Formula	Functional	Remark	Bond dissociation energy at 0 K [eV]
the gas-phase dissociation Ir(MeCp)(CO) → Ir(CO) + MeCp	B2GP-PLYP-D3(BJ)//ωB97X-D3(BJ)	not checked against measurements; a ground state's spin is unsure	3.27